Relaxed structures from a DFT study of Sc on Si's site at the threading edge (a-type) dislocation in SiC (P63mc)

They can include metastable forms and reference structures, such as a clean host or a free molecule. Learned potentials proposed many of the starting structures, and made any amorphous part.

The defect in the perfect supercell (C240ScSi239, net moment 1 μB), relaxed in r2SCAN:
480
Lattice="15.3883 -15.992 0 15.3883 15.992 0 0 0 10.0766" pbc="T T T"
Si 13.843 -13.334 -0.001
Si 16.927 -13.331 0.031
Si 12.306 -10.661 0.001
Si 15.384 -10.653 -0.001
Si 7.694 -7.999 0
Si 10.77 -7.996 0
Si 13.846 -7.99 0
Si 20.009 -7.99 0
Si 6.156 -5.335 -0.001
Si 12.309 -5.328 -0.001
Si 21.545 -5.328 -0.001
Si 3.078 -0.005 0.02
Si 9.238 -0.001 -0.001
Si 12.313 0 -0.001
Si 15.389 0.001 -0.001
Si 18.465 0.001 -0.001
Si 21.541 0 -0.001
Si 24.617 -0.001 -0.001
Si 4.624 2.658 -0.001
Si 7.699 2.662 0
Si 10.775 2.664 0
Si 13.851 2.665 -0.001
Si 16.927 2.665 -0.001
Si 20.004 2.665 -0.001
Si 23.08 2.664 0
Si 26.155 2.662 0
Si 6.161 5.331 0.001
Si 9.236 5.329 0
Si 12.312 5.329 0
Si 15.389 5.329 0
Si 18.466 5.329 0
Si 21.543 5.329 0
Si 24.619 5.329 0
Si 7.697 7.996 -0.001
Si 10.773 7.993 0
Si 13.85 7.993 0
Si 16.927 7.994 0
Si 20.005 7.993 0
Si 12.31 10.657 -0.001
Si 15.388 10.658 -0.001
Si 18.466 10.658 -0.001
Si 15.388 15.987 0.021
C 13.848 -13.328 1.889
C 16.927 -13.308 1.918
C 12.31 -10.661 1.889
C 15.383 -10.653 1.885
C 18.472 -10.652 1.885
C 7.695 -7.999 1.888
C 10.772 -7.997 1.888
C 13.847 -7.991 1.887
C 16.928 -7.991 1.887
C 20.008 -7.991 1.887
C 6.158 -5.336 1.888
C 9.235 -5.333 1.887
C 12.311 -5.329 1.887
C 15.388 -5.328 1.887
C 18.467 -5.328 1.887
C 21.544 -5.329 1.887
C 24.62 -5.333 1.887
C 4.622 -2.675 1.884
C 7.698 -2.669 1.887
C 10.774 -2.666 1.887
C 13.85 -2.665 1.887
C 16.927 -2.664 1.887
C 20.004 -2.665 1.887
C 23.081 -2.666 1.887
C 26.157 -2.669 1.887
C 3.095 -0.013 1.911
C 6.165 -0.003 1.885
C 9.239 -0.001 1.888
C 12.313 0 1.888
C 15.389 0 1.888
C 18.465 0 1.888
C 21.541 0 1.888
C 24.616 -0.001 1.888
C 27.69 -0.003 1.885
C 30.76 -0.013 1.912
C 4.618 2.664 1.889
C 7.696 2.664 1.889
C 10.774 2.664 1.888
C 13.851 2.665 1.888
C 16.927 2.665 1.888
C 20.004 2.665 1.888
C 23.081 2.664 1.888
C 26.159 2.664 1.889
C 6.157 5.331 1.889
C 9.234 5.329 1.889
C 12.311 5.329 1.888
C 15.389 5.329 1.888
C 18.466 5.329 1.888
C 21.544 5.329 1.888
C 24.621 5.329 1.889
C 7.695 7.995 1.888
C 10.771 7.993 1.888
C 13.849 7.993 1.888
C 16.927 7.994 1.889
C 20.006 7.993 1.888
C 12.308 10.656 1.888
C 15.388 10.658 1.889
C 18.467 10.658 1.889
C 13.844 13.317 1.884
C 16.927 13.324 1.888
Si 15.384 -14.224 2.521
Si 13.847 -11.551 2.518
Si 16.927 -11.53 2.507
Si 9.233 -8.886 2.519
Si 12.309 -8.884 2.519
Si 15.386 -8.875 2.516
Si 18.469 -8.875 2.516
Si 21.546 -8.884 2.519
Si 7.696 -6.223 2.519
Si 10.772 -6.219 2.519
Si 13.848 -6.214 2.518
Si 16.928 -6.214 2.518
Si 20.006 -6.214 2.518
Si 23.083 -6.219 2.519
Si 6.159 -3.56 2.518
Si 9.235 -3.556 2.518
Si 12.312 -3.552 2.518
Si 15.389 -3.551 2.518
Si 18.466 -3.551 2.518
Si 21.543 -3.552 2.518
Si 24.619 -3.556 2.518
Si 1.539 -0.894 2.527
Si 4.633 -0.901 2.518
Si 7.701 -0.892 2.518
Si 10.775 -0.889 2.519
Si 13.851 -0.888 2.519
Si 16.927 -0.887 2.519
Si 20.003 -0.888 2.519
Si 23.079 -0.889 2.519
Si 26.154 -0.892 2.518
Si 29.222 -0.901 2.518
Si 3.083 1.768 2.521
Si 6.159 1.772 2.519
Si 9.236 1.775 2.519
Si 12.312 1.776 2.519
Si 15.389 1.777 2.519
Si 18.466 1.777 2.519
Si 21.542 1.776 2.519
Si 24.619 1.775 2.519
Si 27.696 1.772 2.519
Si 4.619 4.441 2.518
Si 7.696 4.44 2.52
Si 10.773 4.441 2.519
Si 13.85 4.441 2.519
Si 16.927 4.442 2.519
Si 20.004 4.441 2.519
Si 23.081 4.441 2.52
Si 26.159 4.44 2.52
Si 9.234 7.106 2.519
Si 12.311 7.106 2.519
Si 15.389 7.106 2.52
Si 18.466 7.106 2.52
Si 21.544 7.106 2.519
Si 10.771 9.769 2.519
Si 13.849 9.771 2.519
Si 16.927 9.771 2.52
Si 20.006 9.771 2.519
Si 12.308 12.432 2.518
Si 15.388 12.436 2.519
Si 18.467 12.436 2.519
C 15.385 -14.218 4.42
C 13.85 -11.548 4.414
C 16.927 -11.503 4.394
C 9.235 -8.887 4.414
C 12.311 -8.884 4.414
C 15.386 -8.871 4.41
C 18.469 -8.871 4.41
C 21.544 -8.884 4.414
C 7.698 -6.224 4.413
C 10.774 -6.22 4.413
C 13.849 -6.214 4.412
C 16.927 -6.213 4.412
C 20.006 -6.214 4.412
C 23.081 -6.22 4.413
C 6.164 -3.563 4.412
C 9.238 -3.557 4.412
C 12.313 -3.553 4.413
C 15.389 -3.551 4.413
C 18.466 -3.551 4.413
C 21.542 -3.553 4.413
C 24.616 -3.557 4.412
C 1.539 -0.893 4.42
C 4.644 -0.906 4.396
C 7.705 -0.893 4.412
C 10.778 -0.89 4.413
C 13.852 -0.888 4.413
C 16.927 -0.888 4.413
C 20.003 -0.888 4.413
C 23.077 -0.89 4.413
C 26.149 -0.893 4.412
C 29.211 -0.906 4.396
C 3.081 1.773 4.42
C 6.157 1.774 4.415
C 9.236 1.775 4.414
C 12.312 1.776 4.414
C 15.389 1.777 4.414
C 18.466 1.777 4.414
C 21.542 1.776 4.414
C 24.619 1.775 4.414
C 27.698 1.774 4.415
C 4.616 4.444 4.414
C 7.695 4.441 4.414
C 10.773 4.441 4.414
C 13.85 4.441 4.414
C 16.927 4.441 4.414
C 20.005 4.441 4.414
C 23.082 4.441 4.414
C 26.16 4.441 4.414
C 9.232 7.105 4.414
C 12.31 7.105 4.414
C 15.388 7.106 4.414
C 18.466 7.106 4.414
C 21.545 7.105 4.414
C 10.768 9.768 4.413
C 13.848 9.77 4.414
C 16.927 9.77 4.414
C 20.007 9.77 4.414
C 12.303 12.429 4.412
C 15.386 12.435 4.415
C 18.469 12.435 4.415
Si 13.846 -13.327 5.04
Si 16.927 -13.297 4.963
Si 12.308 -10.66 5.038
Si 15.379 -10.643 5.032
Si 18.476 -10.643 5.032
Si 7.695 -7.999 5.038
Si 10.771 -7.996 5.037
Si 13.845 -7.987 5.036
Si 16.927 -7.987 5.035
Si 20.01 -7.987 5.036
Si 6.16 -5.337 5.038
Si 9.235 -5.333 5.037
Si 12.31 -5.328 5.037
Si 15.388 -5.326 5.037
Si 18.467 -5.326 5.037
Si 21.545 -5.328 5.037
Si 24.62 -5.333 5.037
Si 4.626 -2.676 5.04
Si 7.699 -2.67 5.036
Si 10.774 -2.666 5.037
Si 13.85 -2.664 5.037
Si 16.927 -2.663 5.037
Si 20.004 -2.664 5.037
Si 23.081 -2.666 5.037
Si 26.156 -2.67 5.036
Si 3.106 -0.028 5.032
Si 6.167 -0.009 5.039
Si 9.24 -0.003 5.038
Si 12.314 0 5.037
Si 15.39 0.001 5.037
Si 18.465 0.001 5.037
Si 21.541 0 5.037
Si 24.615 -0.003 5.038
Si 27.688 -0.009 5.039
Si 4.62 2.664 5.04
Si 7.697 2.663 5.038
Si 10.774 2.664 5.038
Si 13.851 2.665 5.038
Si 16.927 2.665 5.038
Si 20.004 2.665 5.038
Si 23.081 2.664 5.038
Si 26.158 2.663 5.038
Si 6.159 5.332 5.037
Si 9.234 5.329 5.038
Si 12.312 5.329 5.038
Si 15.389 5.33 5.038
Si 18.466 5.33 5.038
Si 21.543 5.329 5.038
Si 24.621 5.329 5.038
Si 7.696 7.996 5.037
Si 10.771 7.993 5.038
Si 13.85 7.994 5.038
Si 16.927 7.995 5.038
Si 20.005 7.994 5.038
Si 12.307 10.655 5.038
Si 15.388 10.659 5.039
Si 18.467 10.659 5.039
Si 13.84 13.316 5.04
Si 16.928 13.323 5.044
Si 15.36 15.964 5.032
C 16.927 -12.975 6.806
C 13.844 -13.328 6.93
C 12.306 -10.66 6.928
C 15.373 -10.612 6.922
C 18.483 -10.612 6.922
C 10.771 -7.996 6.926
C 13.844 -7.981 6.924
C 16.927 -7.982 6.925
C 20.011 -7.981 6.924
C 6.164 -5.345 6.926
C 9.236 -5.334 6.926
C 12.31 -5.327 6.925
C 15.388 -5.325 6.925
C 18.467 -5.325 6.925
C 21.544 -5.327 6.925
C 24.619 -5.334 6.926
C 4.637 -2.7 6.928
C 7.704 -2.672 6.925
C 10.776 -2.666 6.926
C 13.851 -2.664 6.926
C 16.927 -2.663 6.926
C 20.004 -2.664 6.926
C 23.079 -2.666 6.925
C 26.151 -2.672 6.925
C 3.233 -0.093 6.872
C 30.622 -0.093 6.872
C 6.197 -0.004 6.926
C 9.25 -0.002 6.926
C 12.317 0 6.926
C 15.39 0 6.926
C 18.465 0 6.926
C 21.538 0 6.926
C 24.605 -0.002 6.926
C 27.658 -0.004 6.927
C 4.622 2.664 6.93
C 7.701 2.664 6.927
C 10.776 2.664 6.927
C 13.851 2.664 6.926
C 16.927 2.664 6.926
C 20.003 2.664 6.926
C 23.079 2.664 6.927
C 26.154 2.664 6.927
C 6.161 5.332 6.927
C 9.235 5.329 6.926
C 12.312 5.328 6.927
C 15.389 5.328 6.927
C 18.466 5.328 6.927
C 21.543 5.328 6.927
C 24.619 5.329 6.926
C 7.695 7.996 6.926
C 10.77 7.99 6.926
C 13.849 7.991 6.927
C 16.927 7.991 6.927
C 20.006 7.992 6.927
C 23.085 7.99 6.926
C 12.303 10.647 6.926
C 15.387 10.654 6.927
C 18.468 10.654 6.927
C 13.83 13.292 6.928
C 16.928 13.321 6.93
Sc 1.539 0.974 7.509
Si 12.3 -12.439 7.561
Si 15.336 -12.38 7.571
Si 18.518 -12.38 7.571
Si 10.766 -9.773 7.558
Si 16.927 -9.751 7.56
Si 13.827 -9.749 7.562
Si 20.028 -9.749 7.562
Si 9.232 -7.109 7.557
Si 12.304 -7.1 7.558
Si 15.386 -7.098 7.557
Si 18.469 -7.098 7.557
Si 21.551 -7.1 7.558
Si 4.626 -4.46 7.557
Si 7.697 -4.448 7.557
Si 10.771 -4.441 7.557
Si 13.849 -4.439 7.557
Si 16.927 -4.438 7.557
Si 20.006 -4.438 7.557
Si 23.084 -4.441 7.557
Si 26.158 -4.448 7.556
Si 3.102 -1.795 7.552
Si 6.164 -1.786 7.555
Si 9.238 -1.779 7.557
Si 12.313 -1.776 7.557
Si 15.389 -1.775 7.557
Si 18.466 -1.775 7.557
Si 21.542 -1.776 7.557
Si 24.617 -1.779 7.557
Si 27.691 -1.786 7.555
Si 4.648 0.861 7.553
Si 7.716 0.885 7.558
Si 10.781 0.887 7.558
Si 13.853 0.888 7.557
Si 16.927 0.889 7.557
Si 20.002 0.888 7.557
Si 23.074 0.887 7.558
Si 26.139 0.885 7.558
Si 29.207 0.861 7.553
Si 6.167 3.552 7.56
Si 9.238 3.553 7.558
Si 12.313 3.553 7.558
Si 15.389 3.553 7.558
Si 18.465 3.553 7.558
Si 21.542 3.553 7.558
Si 24.617 3.553 7.558
Si 7.7 6.219 7.558
Si 10.774 6.216 7.558
Si 13.851 6.217 7.558
Si 16.927 6.217 7.558
Si 20.004 6.217 7.558
Si 23.081 6.216 7.558
Si 9.235 8.883 7.557
Si 12.308 8.876 7.558
Si 15.389 8.88 7.558
Si 18.466 8.88 7.558
Si 21.547 8.876 7.558
Si 13.841 11.532 7.557
Si 16.927 11.546 7.558
Si 15.364 14.197 7.552
C 12.306 -12.438 9.454
C 15.386 -12.433 9.457
C 18.468 -12.433 9.457
C 10.769 -9.773 9.453
C 13.844 -9.767 9.453
C 16.927 -9.768 9.452
C 20.011 -9.767 9.453
C 9.233 -7.109 9.452
C 12.308 -7.105 9.452
C 15.387 -7.105 9.451
C 18.468 -7.105 9.451
C 21.547 -7.105 9.452
C 4.619 -4.451 9.452
C 7.696 -4.446 9.451
C 10.772 -4.442 9.451
C 13.849 -4.441 9.451
C 16.927 -4.441 9.451
C 20.006 -4.441 9.451
C 23.083 -4.442 9.451
C 26.159 -4.445 9.451
C 3.082 -1.782 9.454
C 6.159 -1.781 9.451
C 9.236 -1.778 9.451
C 12.312 -1.777 9.452
C 15.389 -1.776 9.452
C 18.466 -1.776 9.452
C 21.543 -1.777 9.452
C 24.619 -1.778 9.451
C 27.696 -1.781 9.451
C 4.623 0.884 9.454
C 7.702 0.888 9.452
C 10.777 0.888 9.452
C 13.852 0.888 9.452
C 16.927 0.888 9.452
C 20.003 0.888 9.452
C 23.078 0.888 9.452
C 26.153 0.888 9.452
C 29.232 0.884 9.454
C 6.16 3.554 9.454
C 9.236 3.553 9.453
C 12.313 3.553 9.452
C 15.389 3.552 9.452
C 18.466 3.552 9.452
C 21.542 3.552 9.452
C 24.619 3.553 9.453
C 7.697 6.219 9.453
C 10.773 6.217 9.452
C 13.85 6.216 9.452
C 16.927 6.216 9.453
C 20.005 6.216 9.452
C 23.082 6.217 9.452
C 9.234 8.883 9.452
C 12.31 8.879 9.452
C 15.388 8.88 9.453
C 18.466 8.88 9.453
C 21.545 8.879 9.452
C 13.847 11.541 9.452
C 16.927 11.545 9.453
C 15.384 14.21 9.454
C 1.539 0.89 9.616
Si 18.47 -10.653 10.075
Si 16.927 -7.989 10.075
Si 9.233 -5.332 10.075
Si 15.388 -5.327 10.075
Si 18.467 -5.327 10.075
Si 24.622 -5.332 10.075
Si 4.618 -2.671 10.073
Si 7.696 -2.668 10.075
Si 10.773 -2.665 10.075
Si 13.85 -2.664 10.075
Si 16.927 -2.663 10.075
Si 20.005 -2.664 10.075
Si 23.082 -2.665 10.075
Si 26.159 -2.668 10.075
Si 6.162 -0.004 10.074
Si 27.693 -0.004 10.074
Si 13.849 13.321 10.073
Si 16.928 13.325 10.072

The defect in the perfect supercell (C240ScSi239, charge +1, net moment 0.1 μB), relaxed in r2SCAN:
480
Lattice="15.3883 -15.992 0 15.3883 15.992 0 0 0 10.0766" pbc="T T T"
Si 13.843 -13.333 -0.001
Si 16.927 -13.33 0.031
Si 12.306 -10.661 0.001
Si 15.384 -10.652 -0.001
Si 18.47 -10.652 -0.001
Si 7.694 -7.998 0
Si 10.771 -7.995 0
Si 13.847 -7.989 0
Si 20.008 -7.989 0
Si 6.157 -5.334 -0.001
Si 9.234 -5.331 -0.001
Si 12.31 -5.327 -0.001
Si 21.544 -5.327 -0.001
Si 24.621 -5.331 -0.001
Si 20.004 -2.663 -0.001
Si 23.081 -2.664 -0.001
Si 3.079 -0.005 0.02
Si 9.238 0 -0.001
Si 12.314 0.001 -0.001
Si 15.389 0.002 -0.001
Si 18.465 0.002 -0.001
Si 21.541 0.001 -0.001
Si 24.616 0 -0.001
Si 4.623 2.659 -0.001
Si 7.699 2.663 0
Si 10.775 2.665 0
Si 13.851 2.666 0
Si 16.927 2.666 0
Si 20.004 2.666 0
Si 23.08 2.665 0
Si 26.155 2.663 0
Si 6.16 5.331 0.001
Si 9.235 5.33 0
Si 12.312 5.33 0
Si 15.389 5.33 0
Si 18.466 5.33 0
Si 21.543 5.33 0
Si 24.619 5.33 0
Si 7.696 7.997 0
Si 10.772 7.994 0
Si 13.849 7.994 0
Si 16.927 7.995 0
Si 20.005 7.995 0
Si 12.309 10.658 0
Si 15.388 10.659 0
Si 18.466 10.659 0
Si 15.388 15.987 0.021
C 13.848 -13.329 1.889
C 16.927 -13.309 1.917
C 12.31 -10.662 1.889
C 15.383 -10.653 1.885
C 18.471 -10.653 1.885
C 7.696 -7.999 1.888
C 10.772 -7.997 1.888
C 13.847 -7.992 1.887
C 16.927 -7.991 1.886
C 20.007 -7.992 1.887
C 6.159 -5.336 1.887
C 9.235 -5.333 1.887
C 12.311 -5.329 1.887
C 15.388 -5.328 1.887
C 18.466 -5.328 1.887
C 21.544 -5.329 1.887
C 24.619 -5.333 1.887
C 4.622 -2.676 1.884
C 7.698 -2.669 1.886
C 10.774 -2.666 1.887
C 13.851 -2.664 1.887
C 16.927 -2.664 1.887
C 20.004 -2.664 1.887
C 23.08 -2.666 1.887
C 26.156 -2.669 1.886
C 3.095 -0.014 1.911
C 6.165 -0.003 1.884
C 9.239 -0.001 1.887
C 12.314 0 1.887
C 15.389 0.001 1.887
C 18.465 0.001 1.887
C 21.541 0 1.887
C 24.616 -0.002 1.887
C 27.689 -0.003 1.884
C 30.76 -0.014 1.911
C 4.618 2.663 1.889
C 7.696 2.664 1.889
C 10.774 2.664 1.888
C 13.851 2.665 1.888
C 16.927 2.665 1.888
C 20.004 2.665 1.888
C 23.081 2.664 1.888
C 26.158 2.664 1.889
C 6.156 5.33 1.889
C 9.233 5.329 1.888
C 12.311 5.329 1.888
C 15.389 5.33 1.888
C 18.466 5.33 1.888
C 21.544 5.329 1.888
C 24.621 5.329 1.888
C 7.694 7.995 1.888
C 10.77 7.993 1.888
C 13.849 7.993 1.888
C 16.927 7.994 1.888
C 20.006 7.993 1.888
C 12.307 10.655 1.888
C 15.388 10.658 1.888
C 18.467 10.658 1.888
C 13.844 13.316 1.884
C 16.927 13.323 1.887
Si 15.383 -14.223 2.521
Si 13.847 -11.55 2.518
Si 16.927 -11.529 2.507
Si 9.234 -8.886 2.519
Si 12.31 -8.883 2.519
Si 15.386 -8.875 2.516
Si 18.468 -8.875 2.516
Si 21.544 -8.883 2.519
Si 7.697 -6.222 2.519
Si 10.773 -6.219 2.519
Si 13.849 -6.214 2.518
Si 16.927 -6.213 2.518
Si 20.006 -6.214 2.518
Si 23.081 -6.219 2.519
Si 6.16 -3.559 2.518
Si 9.236 -3.555 2.518
Si 12.312 -3.552 2.518
Si 15.389 -3.55 2.518
Si 18.466 -3.55 2.518
Si 21.542 -3.552 2.518
Si 24.618 -3.555 2.518
Si 1.539 -0.893 2.527
Si 4.633 -0.901 2.518
Si 7.701 -0.891 2.518
Si 10.776 -0.888 2.519
Si 13.851 -0.887 2.519
Si 16.927 -0.886 2.519
Si 20.003 -0.887 2.519
Si 23.078 -0.889 2.519
Si 26.153 -0.891 2.518
Si 29.221 -0.901 2.518
Si 3.082 1.769 2.521
Si 6.158 1.772 2.519
Si 9.236 1.775 2.52
Si 12.312 1.777 2.519
Si 15.389 1.778 2.519
Si 18.465 1.778 2.519
Si 21.542 1.777 2.519
Si 24.619 1.775 2.519
Si 27.696 1.772 2.519
Si 4.619 4.442 2.518
Si 7.696 4.441 2.52
Si 10.773 4.441 2.52
Si 13.85 4.442 2.52
Si 16.927 4.443 2.52
Si 20.004 4.442 2.52
Si 23.082 4.442 2.52
Si 26.159 4.441 2.52
Si 9.232 7.106 2.52
Si 12.31 7.107 2.52
Si 15.388 7.107 2.52
Si 18.466 7.107 2.52
Si 21.544 7.107 2.52
Si 10.769 9.77 2.519
Si 13.848 9.771 2.52
Si 16.927 9.772 2.52
Si 20.006 9.771 2.52
Si 12.306 12.433 2.518
Si 15.387 12.437 2.52
Si 18.467 12.437 2.52
C 15.385 -14.22 4.42
C 13.85 -11.549 4.414
C 16.927 -11.504 4.394
C 9.235 -8.887 4.413
C 12.311 -8.884 4.413
C 15.386 -8.871 4.41
C 18.469 -8.871 4.41
C 21.543 -8.884 4.413
C 7.699 -6.224 4.412
C 10.774 -6.22 4.413
C 13.849 -6.214 4.412
C 16.927 -6.213 4.412
C 20.005 -6.214 4.412
C 23.08 -6.22 4.413
C 6.164 -3.563 4.411
C 9.239 -3.557 4.412
C 12.313 -3.553 4.412
C 15.389 -3.551 4.412
C 18.465 -3.551 4.412
C 21.541 -3.553 4.412
C 24.616 -3.557 4.412
C 1.539 -0.894 4.42
C 4.644 -0.907 4.396
C 7.706 -0.893 4.411
C 10.778 -0.89 4.412
C 13.852 -0.888 4.412
C 16.927 -0.887 4.413
C 20.002 -0.888 4.413
C 23.076 -0.89 4.412
C 26.148 -0.893 4.411
C 29.21 -0.907 4.396
C 3.081 1.772 4.42
C 6.157 1.773 4.415
C 9.236 1.775 4.414
C 12.312 1.776 4.413
C 15.389 1.777 4.413
C 18.465 1.777 4.413
C 21.542 1.776 4.413
C 24.619 1.775 4.413
C 27.698 1.773 4.415
C 4.616 4.443 4.414
C 7.694 4.44 4.414
C 10.772 4.441 4.414
C 13.85 4.441 4.413
C 16.927 4.442 4.413
C 20.005 4.441 4.413
C 23.082 4.441 4.413
C 26.16 4.44 4.414
C 9.231 7.105 4.413
C 12.31 7.105 4.414
C 15.388 7.106 4.414
C 18.466 7.106 4.414
C 21.545 7.105 4.413
C 10.767 9.768 4.413
C 13.848 9.769 4.414
C 16.927 9.77 4.414
C 20.007 9.769 4.413
C 12.302 12.429 4.412
C 15.386 12.435 4.415
C 18.469 12.435 4.414
Si 13.846 -13.329 5.04
Si 16.927 -13.299 4.963
Si 12.308 -10.661 5.038
Si 15.379 -10.643 5.032
Si 18.475 -10.643 5.032
Si 7.695 -8 5.038
Si 10.771 -7.997 5.038
Si 13.845 -7.988 5.036
Si 16.927 -7.987 5.035
Si 20.009 -7.988 5.036
Si 6.16 -5.338 5.038
Si 9.235 -5.334 5.037
Si 12.31 -5.328 5.037
Si 15.388 -5.326 5.037
Si 18.467 -5.326 5.037
Si 21.544 -5.328 5.037
Si 24.619 -5.334 5.037
Si 4.626 -2.678 5.04
Si 7.7 -2.671 5.037
Si 10.775 -2.667 5.037
Si 13.851 -2.664 5.037
Si 16.927 -2.663 5.037
Si 20.004 -2.664 5.037
Si 23.079 -2.667 5.037
Si 26.155 -2.671 5.037
Si 3.106 -0.03 5.032
Si 6.168 -0.01 5.039
Si 9.241 -0.004 5.038
Si 12.315 -0.001 5.037
Si 15.39 0 5.037
Si 18.465 0 5.037
Si 21.54 -0.001 5.037
Si 24.614 -0.004 5.038
Si 27.686 -0.01 5.039
Si 4.62 2.663 5.04
Si 7.697 2.661 5.038
Si 10.774 2.663 5.038
Si 13.851 2.664 5.038
Si 16.927 2.665 5.038
Si 20.004 2.664 5.038
Si 23.08 2.663 5.038
Si 26.157 2.661 5.038
Si 6.158 5.331 5.038
Si 9.234 5.328 5.038
Si 12.311 5.328 5.038
Si 15.389 5.329 5.038
Si 18.466 5.329 5.038
Si 21.543 5.328 5.038
Si 24.62 5.328 5.038
Si 7.695 7.995 5.038
Si 10.771 7.991 5.038
Si 13.849 7.993 5.038
Si 16.927 7.993 5.038
Si 20.005 7.993 5.038
Si 12.307 10.653 5.038
Si 15.387 10.657 5.039
Si 18.467 10.657 5.039
Si 13.84 13.314 5.04
Si 16.927 13.321 5.044
Si 15.36 15.962 5.031
C 16.927 -12.976 6.806
C 13.844 -13.329 6.93
C 12.306 -10.66 6.927
C 15.373 -10.612 6.921
C 18.482 -10.612 6.921
C 7.697 -8.001 6.926
C 10.772 -7.996 6.926
C 13.844 -7.981 6.924
C 16.927 -7.982 6.924
C 20.01 -7.981 6.924
C 6.164 -5.345 6.925
C 9.237 -5.333 6.925
C 12.311 -5.326 6.925
C 15.388 -5.325 6.925
C 18.466 -5.325 6.925
C 21.544 -5.326 6.925
C 24.618 -5.334 6.926
C 4.637 -2.7 6.927
C 7.704 -2.672 6.924
C 10.777 -2.666 6.925
C 13.851 -2.663 6.925
C 16.927 -2.663 6.925
C 20.003 -2.663 6.925
C 23.078 -2.666 6.925
C 26.151 -2.672 6.925
C 3.234 -0.095 6.871
C 30.619 -0.095 6.871
C 6.198 -0.004 6.926
C 9.25 -0.002 6.925
C 12.318 0 6.925
C 15.39 0.001 6.926
C 18.464 0.001 6.926
C 21.537 0 6.925
C 24.604 -0.002 6.925
C 27.657 -0.005 6.926
C 4.622 2.663 6.93
C 7.701 2.664 6.926
C 10.775 2.665 6.926
C 13.851 2.665 6.926
C 16.927 2.665 6.926
C 20.003 2.665 6.926
C 23.079 2.665 6.926
C 26.154 2.664 6.926
C 6.16 5.332 6.927
C 9.235 5.329 6.926
C 12.311 5.329 6.926
C 15.389 5.329 6.926
C 18.466 5.329 6.926
C 21.543 5.329 6.926
C 24.619 5.329 6.926
C 7.695 7.996 6.926
C 10.769 7.99 6.926
C 13.849 7.992 6.926
C 16.927 7.992 6.926
C 20.006 7.992 6.926
C 12.302 10.647 6.926
C 15.387 10.654 6.927
C 18.468 10.654 6.927
C 13.829 13.292 6.928
C 16.927 13.32 6.93
Sc 1.538 0.972 7.508
Si 12.3 -12.44 7.561
Si 15.336 -12.38 7.571
Si 18.518 -12.38 7.571
Si 10.766 -9.773 7.558
Si 16.927 -9.751 7.56
Si 13.828 -9.749 7.562
Si 20.027 -9.749 7.562
Si 9.232 -7.11 7.558
Si 12.304 -7.1 7.558
Si 15.386 -7.098 7.557
Si 18.469 -7.098 7.558
Si 21.55 -7.1 7.558
Si 4.625 -4.462 7.558
Si 7.697 -4.448 7.557
Si 10.772 -4.441 7.557
Si 13.849 -4.439 7.557
Si 16.927 -4.438 7.557
Si 20.005 -4.439 7.557
Si 23.082 -4.441 7.557
Si 26.157 -4.449 7.557
Si 3.101 -1.797 7.553
Si 6.164 -1.787 7.555
Si 9.239 -1.779 7.557
Si 12.313 -1.776 7.557
Si 15.389 -1.775 7.557
Si 18.465 -1.775 7.557
Si 21.541 -1.777 7.557
Si 24.616 -1.779 7.557
Si 27.69 -1.787 7.556
Si 4.649 0.861 7.553
Si 7.716 0.884 7.558
Si 10.781 0.887 7.558
Si 13.853 0.888 7.557
Si 16.927 0.888 7.557
Si 20.001 0.888 7.557
Si 23.073 0.887 7.558
Si 26.138 0.884 7.558
Si 29.206 0.861 7.554
Si 6.166 3.552 7.561
Si 9.238 3.552 7.558
Si 12.313 3.552 7.558
Si 15.389 3.552 7.558
Si 18.465 3.552 7.558
Si 21.541 3.552 7.558
Si 24.617 3.552 7.558
Si 7.7 6.219 7.559
Si 10.773 6.215 7.558
Si 13.85 6.216 7.558
Si 16.927 6.216 7.558
Si 20.004 6.216 7.558
Si 23.081 6.215 7.558
Si 9.234 8.882 7.558
Si 12.308 8.875 7.558
Si 15.388 8.879 7.558
Si 18.466 8.879 7.558
Si 21.547 8.876 7.558
Si 13.84 11.53 7.558
Si 16.927 11.544 7.558
Si 15.365 14.195 7.553
C 12.307 -12.438 9.454
C 15.386 -12.434 9.457
C 18.468 -12.433 9.457
C 10.77 -9.773 9.452
C 13.844 -9.767 9.452
C 16.927 -9.768 9.451
C 20.01 -9.767 9.452
C 9.233 -7.109 9.451
C 12.309 -7.104 9.451
C 15.387 -7.104 9.451
C 18.467 -7.104 9.451
C 21.546 -7.104 9.451
C 4.619 -4.451 9.451
C 7.696 -4.445 9.451
C 10.772 -4.441 9.451
C 13.849 -4.44 9.451
C 16.927 -4.44 9.451
C 20.005 -4.44 9.451
C 23.082 -4.442 9.451
C 26.159 -4.445 9.451
C 3.082 -1.782 9.454
C 6.159 -1.781 9.45
C 9.236 -1.778 9.451
C 12.312 -1.776 9.451
C 15.389 -1.775 9.451
C 18.466 -1.776 9.451
C 21.542 -1.776 9.451
C 24.619 -1.778 9.451
C 27.695 -1.781 9.45
C 4.622 0.883 9.453
C 7.702 0.888 9.451
C 10.776 0.888 9.451
C 13.852 0.889 9.451
C 16.927 0.889 9.451
C 20.003 0.889 9.451
C 23.078 0.888 9.451
C 26.152 0.888 9.451
C 29.232 0.883 9.454
C 6.16 3.554 9.454
C 9.236 3.553 9.452
C 12.312 3.553 9.452
C 15.389 3.553 9.452
C 18.466 3.553 9.452
C 21.542 3.553 9.452
C 24.619 3.553 9.452
C 7.696 6.219 9.452
C 10.772 6.217 9.452
C 13.85 6.217 9.452
C 16.927 6.217 9.452
C 20.005 6.217 9.452
C 23.082 6.217 9.452
C 9.233 8.883 9.452
C 12.309 8.88 9.452
C 15.388 8.88 9.452
C 18.466 8.88 9.452
C 21.545 8.88 9.452
C 13.847 11.541 9.451
C 16.927 11.544 9.452
C 15.384 14.21 9.453
C 1.539 0.89 9.615
Si 16.927 -7.989 10.075
Si 15.388 -5.326 10.075
Si 18.466 -5.326 10.075
Si 4.618 -2.671 10.074
Si 7.697 -2.667 10.075
Si 10.774 -2.664 10.075
Si 13.85 -2.663 10.075
Si 16.927 -2.662 10.075
Si 26.158 -2.667 10.075
Si 6.162 -0.003 10.074
Si 27.692 -0.003 10.074
Si 13.848 13.321 10.074
Si 16.927 13.325 10.073
